Simulation summary

We ran GGA-PBEsol on Ca3BaS4 (space group Cmmm) and found that its formation energy is -2.14 eV/atom.